{"formula": "InAg2LiCl6", "sg": "R3, no. 146", "xc": "r2SCAN", "conduction-band effective mass parallel to the ab plane [m_0]": 0.47, "electron effective mass along c [m_0]": 0.49}
{"formula": "PtPd3La4", "sg": "Pmm2, no. 25", "xc": "r2SCAN", "single-crystal elastic constant C44 [GPa]": 29.7, "single-crystal elastic constant C55 [GPa]": 15.7, "single-crystal elastic constant C66 [GPa]": 23.2}
{"formula": "ScRuAs", "sg": "P-62m", "xc": "r2SCAN", "reflectivity at 450 nm [%]": 47, "reflectivity at 550 nm [%]": 45, "reflectivity at 633 nm [%]": 48, "reflectivity at 650 nm [%]": 48}
{"formula": "Al2La4O9", "sg": "P21/c, no. 14", "xc": "r2SCAN", "electron effective mass at 3° from the normal to the ab plane [m_0]": 0.60, "electron effective mass me* along the b direction [m_0]": 0.66, "electron effective mass along a direction 3° from [100] [m_0]": 0.72}
{"formula": "CaP15", "sg": "P-1, no. 2", "xc": "r2SCAN+rVV10", "first-neighbor distance r(P–P) [angstrom]": 2.18, "shortest Ca–P distance [angstrom]": 2.93}
{"formula": "PtFeO4", "sg": "I41md, no. 109", "xc": "HSE06", "size of the largest magnetic moment inside any iron atomic sphere [Bohr magnetons]": 3.98, "size of the largest magnetic moment inside any platinum atomic sphere [Bohr magnetons]": 0.34, "size of the largest magnetic moment inside any oxygen atomic sphere [Bohr magnetons]": 0.24}
{"formula": "Zr5Sc", "sg": "Amm2, no. 38", "xc": "r2SCAN", "reflectivity at 450 nm [%]": 61, "reflectivity at 550 nm [%]": 62, "reflectivity at 633 nm [%]": 61, "reflectivity at 650 nm [%]": 61}
{"formula": "In2AgRh", "sg": "P4/mmm, no. 123", "xc": "r2SCAN", "σ_abs/V for a small spherical nanoparticle in water at λ = 400–700 nm [μm²/μm³]": 20, "σ_abs/V for a small spherical nanoparticle in water at λ = 700–1350 nm [μm²/μm³]": 5.5}
{"formula": "PuBr4", "sg": "C2/c, no. 15", "xc": "r2SCAN+rVV10", "computed E_gap [eV]": 0.69}
{"formula": "CrAlSe3", "sg": "Cmc21, no. 36", "xc": "r2SCAN+rVV10", "bulk modulus B0 [GPa]": 40}
{"formula": "ZnCo3Y4", "sg": "Pmm2, no. 25", "xc": "r2SCAN", "G [GPa]": 26.5, "Young modulus [GPa]": 69.7, "Poisson's ratio (μ)": 0.32, "ρ_calc [g/cm³]": 5.73, "bulk modulus [GPa]": 61.9, "elastic anisotropy index Aᵁ": 0.64}
{"formula": "Ga6ZnAg5", "sg": "C2/m, no. 12", "xc": "r2SCAN", "avg. Bader charge (Ag) [e]": -0.18, "avg. Bader charge (Zn) [e]": 0.17, "avg. Bader charge (Ga) [e]": 0.12}
{"formula": "Al3HfSc12", "sg": "P4/mmm, no. 123", "xc": "r2SCAN", "ΔEf [eV/atom]": -0.16}
{"formula": "CsCuZrSe3", "sg": "Cmcm", "xc": "r2SCAN+rVV10", "G [GPa]": 26.3, "Young modulus [GPa]": 64.6, "Poisson's ratio (μ)": 0.23, "ρ_calc [g/cm³]": 5.51, "bulk modulus [GPa]": 37.5, "elastic anisotropy index Aᵁ": 0.79}
{"formula": "InCu2RhSc4", "sg": "R-3m, no. 166", "xc": "r2SCAN", "lightness (L*)": 71, "redness (a*)": 2, "color parameter b*": 4, "C* value in CIELAB color space": 4}
{"formula": "Mo5Ta6Ti", "sg": "Cmmm, no. 65", "xc": "r2SCAN", "mean Ti Bader volume [Å3]": 10.8, "mean Ta Bader volume [Å3]": 16.4, "mean Mo Bader volume [Å3]": 18.4}